Simulation summary

Task: estimate the r2SCAN result for W4BC [P2/c] (+1.5% biaxial strain in the (100) plane, other dimensions held).
Answer: average distance from each atom to its closest neighbor 2.143 Å, shortest W nearest-neighbour distance 2.124 Å and longest W bond length in the first coordination shell 2.191 Å